hexagonal B<sub>4</sub>P<sub>3</sub>N (P6<sub>3</sub>mc) by SevenNet-l3i5 (machine-learned potential) => mean atomic volume 10.3 Å^3/atom
B27 TiSi (010) surface, 9.1-Å-thick slab by PBEsol (remark: doubtful: it includes the strain energy of another functional's geometry) => surface energy σ 2.16 J/m²
rhombohedral TiNbC<sub>2</sub> (11-20) surface (R-3m), 9.3-Å-thick slab by r2SCAN => surface energy σ 3.58 J/m²
trigonal ordered Mg<sub>0.5</sub>Zn<sub>0.5</sub>O (11-20) surface (P3m1), 4.9-Å-thick slab by r2SCAN => electron affinity (EA) 3.09 eV
zircon-type HfSiO<sub>4</sub> (110) surface, 4.7-Å-thick slab by HSE06@PBE => calculated VBM–CBM gap 5.70 eV; vs lab value: bulk HfSiO4 (amorphous): band gap = 6.0 eV
Sn2PtS4Se2 (P3m1), Bi substituting for Se (next to 3 Pt), 1 in 8 by PBE+D3(BJ) (remark: doubtful) => substitution energy 0.80 eV
rhombohedral Sn<sub>2</sub>CGe (R3m), neutral vacancy on the Sn sublattice (3-fold site), 28-site supercell by PBEsol => electronic density of states near the Fermi level (within about 0.4 eV) 0.285 states/eV per atom
Sc2AlN3 (Immm), (010) surface, 4.5 Å film by LDA => electron affinity (EA) 3.11 eV
monoclinic ordered Ta<sub>0.5</sub>Nb<sub>1.5</sub>O<sub>5</sub> (Pm) by revPBE => calculated VBM–CBM gap 2.60 eV
Pb4SnSe5 (R-3m), (11-20) surface, 4.4 Å film by PBE => valence band maximum below the vacuum level 4.69 eV
tetragonal InTe (I4/mcm), substitutional Br on the Te site, 1 of 16 replaced by PBEsol (remark: doubtful) => cell parameter a 8.231 Å, c-axis lattice parameter 7.085 Å
monoclinic MgSn<sub>2</sub>GeO<sub>4</sub> (Pm), nanosheet, 2L by LDA (remark: doubtful) => electron affinity (EA) 3.04 eV
orthorhombic NaAu<sub>2</sub>CdGe<sub>2</sub> (100) surface (Imm2), 4.3-Å-thick slab by PBE => surface energy σ 0.50 J/m²
trigonal AlBN<sub>2</sub> (11-20) surface (P3m1), 4.3-Å-thick slab by LDA => valence band maximum below the vacuum level 5.19 eV
Cu3In2AlO6 (C2/m), (100) surface, 14.1 Å film by SevenNet-0 (machine-learned potential) => surface energy σ 1.51 J/m²
cubic ordered Al<sub>0.75</sub>In<sub>0.25</sub>As (P-43m), substitutional Sn on the As site, 1 of 16 replaced by r2SCAN => calculated largest energy gap near the Fermi level 1.176 eV, calculated E<sub>LUMO</sub> − E<sub>HOMO</sub> 0.000 eV
Janus SnSSe (P3m1), nanosheet, 1L by HSE06@PBE (remark: doubtful) => valence band maximum below the vacuum level 6.44 eV
tetragonal SrCa<sub>3</sub>Pb<sub>2</sub>Ti<sub>2</sub>O<sub>12</sub> (P-4) by PBE => average electron effective mass 0.40 mₑ
monoclinic GeSi<sub>2</sub>N<sub>4</sub> (Cc), neutral native N interstitial, relative to the pure elements, supercell of 28 atoms by SevenNet-l3i5 (machine-learned potential) => E<sub>f</sub> 3.64 eV
trigonal NbGaC<sub>2</sub> (11-20) surface (P-3m1), 7.0-Å-thick slab by PBEsol => surface energy σ 1.89 J/m²
HfNi3 (R-3m), (0001) surface, 19.0 Å film by r2SCAN => work function 4.59 eV
monoclinic InAlO<sub>3</sub> (100) surface (C2/m), 12.8-Å-thick slab by r2SCAN => valence band maximum below the vacuum level 6.97 eV
hexagonal NbC (P6<sub>3</sub>/mmc) by MACE-MPA-0 (machine-learned potential) => formation energy -0.42 eV per atom; vs lab value: NbC (Fm-3m): formation enthalpy = -138.9 kJ/mol (298 K)
rhombohedral ScGa<sub>3</sub>O<sub>6</sub> (R3) by PBEsol => average electron effective mass 0.31 mₑ